DFT results

r2SCANh gives BiF3 (No. 194) (at a pressure of 5 GPa) a calculated E_g (direct) of 6.844 eV and a median photon energy of the optical transitions of 9.383 eV.

r2SCAN meta-GGA gives CrCsTe2 (No. 160) a hole conductivity effective mass (directional harmonic mean) of 0.691 m0 and a largest local spin magnetic moment μ_spin of 3.405 μB.